First-principles data

| formula | space group | functional | density of states within about 0.2 eV of the Fermi energy [states/eV per atom] |
|---|---|---|---|
| lanthanum ruthenium phosphide (LaRu2P2) | #139 | r2SCAN | 0.452 |
| L12 LaPb3 | - | revPBE | 0.693 |